Simulation summary

| Compound | Symmetry | Case | Functional | Remark | Quadrupole coupling eQVzz/h of ²⁷Al [MHz] |
|---|---|---|---|---|---|
| θ-alumina | C2/m, No. 12 | F_O, charge 0, spin 1/2, on the O site with 3 Al at a mean 1.79 Å, about Cs symmetry, nucleus: Al with 6 O at 1.84 to 2.01 Å, 3.23 Å from the atom with the most spin, mean of 2 alike | DD-PBE0 on HSE06 geometries | this charge is never the stable one; the sign means little, as η is near 1 | 3.10 |